Calculated properties

According to HSE06 on r2SCAN geometries, an O atom (bonded to 4 In; 3.45 Å from the defect) at an O vacancy (charge +2; the missing O was bonded to 4 In; nearest metals In at 2.1 Å, In at 2.3 Å, In at 2.7 Å, In at 2.9 Å and In at 3.2 Å) in amorphous In-Ga-Zn oxide (In:Ga:Zn = 10:1:1) (remark: such values missed their lab check; a learned potential made the glass) has an electric quadrupole coupling constant C_Q of the O-17 nucleus of -2.64 MHz.

At the LAK on r2SCAN geometries level, an O atom (bonded to 2 In and 1 Zn; 3.73 Å from the defect) at interstitial H (charge +1; as a hydroxyl; nearest metals Zn at 2.4 Å, Zn at 2.6 Å, In at 2.7 Å, Ga at 3.0 Å and In at 3.0 Å) in a-InGaZnO4 (cooling rate 270 K/ps) (remark: such values missed their lab check; a learned potential made the glass; includes a lasting rearrangement of the glass) shows an electric quadrupole coupling constant C_Q of the O-17 nucleus of 3.35 MHz.

According to HSE06 on r2SCAN geometries, an O atom (bonded to 2 In and 1 Ga; 2.78 Å from the defect) at interstitial H (charge -1; as H on metal; nearest metals In at 1.9 Å, In at 2.0 Å, Zn at 2.8 Å, In at 2.9 Å and Ga at 3.2 Å) in amorphous mixed oxide of indium, gallium and zinc in the atomic proportions 1:4:1 (remark: such values missed their lab check; a learned potential made the glass; usually not the lowest form at this charge) has an electric quadrupole coupling constant C_Q of the O-17 nucleus of 5.22 MHz.

According to LAK on r2SCAN geometries, an O atom (bonded to 3 In; to 4 In without the defect; 2.15 Å from the defect) at interstitial H (charge -1; as a hydroxyl; nearest metals Zn at 2.4 Å, In at 2.6 Å, In at 2.6 Å, In at 3.0 Å and In at 3.0 Å) in amorphous mixed oxide of indium, gallium and zinc in the atomic proportions 4:2:3 (remark: such values missed their lab check; a learned potential made the glass; it may ionize in a larger cell; metals trap two of the electrons, and in HSE06 such forms are almost never as stable as charge +1; includes a lasting rearrangement of the glass) has an electric quadrupole coupling constant C_Q of the O-17 nucleus of 3.98 MHz.

At the r2SCAN level, an O atom (bonded to 4 Zn at 1.94 to 2.28 Å) in amorphous In-Zn oxide (In:Zn = 1:3) (defect-free, quenched sample 4) (remark: such values missed their lab check; a learned potential made the glass) shows an electric quadrupole coupling constant C_Q of the O-17 nucleus of 3.48 MHz and an EFG asymmetry parameter η of 0.84.

At the r2SCAN level, an O atom (bonded to 2 In and 1 Ga at 1.85 to 2.12 Å) in amorphous oxide of In and Ga in the atomic ratio 3:1 (quenched sample no. 2, free of defects) (remark: such values missed their lab check; a learned potential made the glass) shows an electric quadrupole coupling constant C_Q of the O-17 nucleus of 4.51 MHz and an EFG asymmetry parameter η of 0.10.

According to LAK on r2SCAN geometries, an O atom (bonded to 3 Ga; 3.07 Å from the defect) at interstitial H (charge +1; as a hydroxyl; nearest metals Ga at 2.3 Å, Ga at 2.3 Å, Ga at 2.8 Å, Ga at 2.8 Å and Ga at 3.2 Å) in non-crystalline Ga2O3 (remark: such values missed their lab check; a learned potential made the glass) has an electric quadrupole coupling constant C_Q of the O-17 nucleus of 5.33 MHz.

According to HSE06 on r2SCAN geometries, an O atom (bonded to 3 In at 2.00 to 2.13 Å) in amorphous oxide of In and Ga in the atomic ratio 1:1 (quenched sample no. 4, free of defects) (remark: such values missed their lab check; a learned potential made the glass) has an electric quadrupole coupling constant C_Q of the O-17 nucleus of 4.40 MHz.

At the r2SCAN level, an O atom (bonded to 3 In and 1 Zn; 2.82 Å from the defect) at an O vacancy (charge +2; the missing O was bonded to 3 In; nearest metals In at 2.2 Å, In at 2.4 Å, In at 2.6 Å, In at 3.2 Å and Zn at 3.3 Å) in amorphous In-Zn oxide (In:Zn = 2:1) (remark: such values missed their lab check; a learned potential made the glass; the sign means little, as η is near 1) shows an electric quadrupole coupling constant C_Q of the O-17 nucleus of -2.64 MHz and an EFG asymmetry parameter η of 0.94.

According to LAK on r2SCAN geometries, an O atom (bonded to 3 In and 1 Zn at 1.97 to 2.16 Å) in amorphous In-Ga-Zn oxide (In:Ga:Zn = 4:1:1) (defect-free, quenched sample 3) (remark: such values missed their lab check; a learned potential made the glass) has an electric quadrupole coupling constant C_Q of the O-17 nucleus of 1.97 MHz.

According to HSE06 on r2SCAN geometries, an O atom (bonded to 2 In, 1 Ga and 1 Zn; 3.24 Å from the defect) at an O vacancy holding one H (charge -1; as H on metal; the missing O was bonded to 3 In and 1 Ga; nearest metals Ga at 2.0 Å, In at 2.3 Å, In at 2.3 Å, In at 2.8 Å and Zn at 3.5 Å) in amorphous mixed oxide of indium, gallium and zinc in the atomic proportions 3:2:1 (remark: such values missed their lab check; a learned potential made the glass; it may ionize in a larger cell; metals trap two of the electrons, and in HSE06 such forms are almost never as stable as charge +1; includes a lasting rearrangement of the glass) has an electric quadrupole coupling constant C_Q of the O-17 nucleus of -4.10 MHz.

According to LAK on r2SCAN geometries, an O atom (bonded to 4 In; 3.38 Å from the defect) at interstitial H (charge +1; as a hydroxyl; nearest metals In at 2.6 Å, Zn at 2.6 Å, In at 2.7 Å, In at 2.9 Å and In at 3.0 Å) in amorphous oxide of In and Zn in the atomic ratio 1:1 (remark: such values missed their lab check; a learned potential made the glass; includes a lasting rearrangement of the glass) has an electric quadrupole coupling constant C_Q of the O-17 nucleus of -2.69 MHz.

At the r2SCAN level, an O atom (bonded to 2 Ga and 1 Zn; 3.51 Å from the defect) at interstitial H (charge +1; as a hydroxyl; nearest metals Zn at 2.3 Å, Zn at 2.4 Å, Zn at 2.5 Å, Zn at 2.8 Å and Zn at 3.2 Å) in amorphous oxide of Ga and Zn in the atomic ratio 1:1 (remark: such values missed their lab check; a learned potential made the glass) shows an electric quadrupole coupling constant C_Q of the O-17 nucleus of 5.66 MHz and an EFG asymmetry parameter η of 0.29.

At the r2SCAN level, an O atom (bonded to 2 In and 2 Ga; to 1 In and 2 Ga without the defect; 2.85 Å from the defect) at an O vacancy holding one H (charge -1; as H on metal; the missing O was bonded to 2 In and 1 Ga; nearest metals In at 1.4 Å, In at 1.9 Å, Ga at 2.2 Å, In at 3.4 Å and In at 3.4 Å) in amorphous In-Ga oxide (In:Ga = 2:1) (remark: such values missed their lab check; a learned potential made the glass; metals trap two of the electrons, and in HSE06 such forms are almost never as stable as charge +1) shows an electric quadrupole coupling constant C_Q of the O-17 nucleus of 2.46 MHz and an EFG asymmetry parameter η of 0.54.

According to r2SCAN, an O atom (bonded to 2 In and 1 Ga; 3.86 Å from the defect) at interstitial H (charge +1; as a hydroxyl; nearest metals In at 2.4 Å, In at 2.5 Å, Ga at 2.6 Å, In at 2.8 Å and In at 3.0 Å) in amorphous In-Ga-Zn oxide (In:Ga:Zn = 2:1:1) (remark: such values missed their lab check; a learned potential made the glass) has an electric quadrupole coupling constant C_Q of the O-17 nucleus of 4.56 MHz and an EFG asymmetry parameter η of 0.54.

According to r2SCAN with semicore states, an O atom (bonded to 2 In and 2 Zn at 1.93 to 2.22 Å) in amorphous mixed oxide of indium, gallium and zinc in the atomic proportions 3:1:2 (quenched sample no. 2, free of defects) (remark: such values missed their lab check; a learned potential made the glass) has an electric quadrupole coupling constant C_Q of the O-17 nucleus of 3.45 MHz.

At the r2SCAN level, an O atom (bonded to 2 In and 1 Ga; 3.16 Å from the defect) at interstitial H (charge -1; as a hydroxyl; nearest metals Zn at 2.4 Å, In at 2.5 Å, In at 2.5 Å, In at 2.6 Å and In at 2.9 Å) in amorphous mixed oxide of indium, gallium and zinc in the atomic proportions 2:3:1 (remark: such values missed their lab check; a learned potential made the glass; metals trap two of the electrons, and in HSE06 such forms are almost never as stable as charge +1; includes a lasting rearrangement of the glass) shows an electric quadrupole coupling constant C_Q of the O-17 nucleus of 5.97 MHz and an EFG asymmetry parameter η of 0.29.

At the HSE06 on r2SCAN geometries level, an O atom (bonded to 1 In and 3 Zn at 1.90 to 2.30 Å) in amorphous oxide of In and Zn in the atomic ratio 1:5 (quenched sample no. 1, free of defects) (remark: such values missed their lab check; a learned potential made the glass) shows an electric quadrupole coupling constant C_Q of the O-17 nucleus of -2.07 MHz.

According to HSE06 on r2SCAN geometries, an O atom (bonded to 4 Zn; 3.91 Å from the defect) at interstitial H (charge +1; as a hydroxyl; nearest metals Ga at 2.4 Å, Zn at 2.5 Å, Ga at 2.9 Å, In at 3.0 Å and In at 3.0 Å) in amorphous mixed oxide of indium, gallium and zinc in the atomic proportions 1:3:2 (remark: such values missed their lab check; a learned potential made the glass) has an electric quadrupole coupling constant C_Q of the O-17 nucleus of -1.46 MHz.

According to r2SCAN with semicore states, an O atom (bonded to 2 Ga and 1 Zn at 1.82 to 1.98 Å) in amorphous In-Ga-Zn oxide (In:Ga:Zn = 2:1:2) (defect-free, quenched sample 2) (remark: such values missed their lab check; a learned potential made the glass) has an electric quadrupole coupling constant C_Q of the O-17 nucleus of 4.73 MHz.

According to HSE06 on r2SCAN geometries, an O atom (bonded to 1 In and 2 Ga; 3.21 Å from the defect) at interstitial H (charge -1; as a hydroxyl; nearest metals Ga at 2.3 Å, In at 2.4 Å, Ga at 2.6 Å, Zn at 2.6 Å and In at 2.6 Å) in amorphous mixed oxide of indium, gallium and zinc in the atomic proportions 1:2:1 (remark: such values missed their lab check; a learned potential made the glass; metals trap two of the electrons, and in HSE06 such forms are almost never as stable as charge +1; includes a lasting rearrangement of the glass) has an electric quadrupole coupling constant C_Q of the O-17 nucleus of 5.98 MHz.

At the HSE06 on r2SCAN geometries level, an O atom (bonded to 3 Ga and 1 Zn at 1.95 to 2.21 Å) in amorphous oxide of Ga and Zn in the atomic ratio 5:1 (quenched sample no. 1, free of defects) (remark: such values missed their lab check; a learned potential made the glass) shows an electric quadrupole coupling constant C_Q of the O-17 nucleus of 3.33 MHz.

According to r2SCAN, an O atom (neighbours Zn at 1.90 Å (which has 4 O), Zn at 1.99 Å (4 O), In at 2.16 Å (6 O); 3.13 Å from the defect) at interstitial H (charge -1; as H on metal; nearest metals Zn at 1.7 Å, In at 1.9 Å, Zn at 2.5 Å, In at 2.9 Å and Zn at 3.2 Å) in amorphous mixed oxide of indium, gallium and zinc in the atomic proportions 1:1:4 (remark: such values missed their lab check; a learned potential made the glass; usually not the lowest form at this charge; the sign means little, as η is near 1) has an electric quadrupole coupling constant C_Q of the O-17 nucleus of 4.61 MHz and an EFG asymmetry parameter η of 0.95.

According to r2SCAN, an O atom (bonded to 1 Ga and 3 Zn at 1.86 to 2.08 Å) in amorphous In-Ga-Zn oxide (In:Ga:Zn = 2:1:3) (defect-free, quenched sample 2) (remark: such values missed their lab check; a learned potential made the glass) has an electric quadrupole coupling constant C_Q of the O-17 nucleus of 2.38 MHz and an EFG asymmetry parameter η of 0.72.

At the r2SCAN with semicore states level, an O atom (bonded to 1 In, 2 Ga and 1 Zn at 1.86 to 2.24 Å) in amorphous mixed oxide of indium, gallium and zinc in the atomic proportions 2:2:1 (quenched sample no. 1, free of defects) (remark: such values missed their lab check; a learned potential made the glass) shows an electric quadrupole coupling constant C_Q of the O-17 nucleus of 3.29 MHz.

According to LAK on r2SCAN geometries, an O atom (neighbours Zn at 1.90 Å (which has 3 O), Zn at 1.96 Å (4 O), Zn at 1.97 Å (4 O), Zn at 2.00 Å (4 O); 2.68 Å from the defect) at an O vacancy (charge +2; the missing O was bonded to 1 In and 2 Zn; nearest metals In at 2.1 Å, Zn at 2.3 Å, Zn at 3.0 Å, Ga at 3.3 Å and Zn at 3.4 Å) in amorphous mixed oxide of indium, gallium and zinc in the atomic proportions 1:3:6 (remark: such values missed their lab check; a learned potential made the glass; the sign means little, as η is near 1) has an electric quadrupole coupling constant C_Q of the O-17 nucleus of 1.90 MHz and an EFG asymmetry parameter η of 0.83.

At the HSE06 on r2SCAN geometries level, an O atom (bonded to 3 In; to 4 In without the defect; 2.65 Å from the defect) at an O vacancy holding one H (charge +1; as H on metal; the missing O was bonded to 1 In, 1 Ga and 1 Zn; nearest metals Ga at 1.8 Å, Zn at 2.0 Å, In at 2.5 Å, Zn at 3.3 Å and In at 3.8 Å) in amorphous In-Ga-Zn oxide (In:Ga:Zn = 5:1:6) (remark: such values missed their lab check; a learned potential made the glass) shows an electric quadrupole coupling constant C_Q of the O-17 nucleus of 5.32 MHz.

At the LAK on r2SCAN geometries level, an O atom (bonded to 1 In, 1 Ga and 1 Zn at 1.83 to 2.25 Å) in amorphous mixed oxide of indium, gallium and zinc in the atomic proportions 3:1:1 (quenched sample no. 3, free of defects) (remark: such values missed their lab check; a learned potential made the glass) shows an electric quadrupole coupling constant C_Q of the O-17 nucleus of 3.32 MHz.

According to r2SCAN, an O atom (bonded to 3 Ga at 1.85 to 1.91 Å) in amorphous oxide of In and Ga in the atomic ratio 1:5 (quenched sample no. 1, free of defects) (remark: such values missed their lab check; a learned potential made the glass) has an electric quadrupole coupling constant C_Q of the O-17 nucleus of 5.53 MHz and an EFG asymmetry parameter η of 0.50.

At the LAK on r2SCAN geometries level, an O atom (bonded to 1 In, 1 Ga and 1 Zn at 1.82 to 2.05 Å) in amorphous In-Ga-Zn oxide (In:Ga:Zn = 1:1:2) (defect-free, quenched sample 6) (remark: such values missed their lab check; a learned potential made the glass; the sign means little, as η is near 1) shows an electric quadrupole coupling constant C_Q of the O-17 nucleus of 4.43 MHz.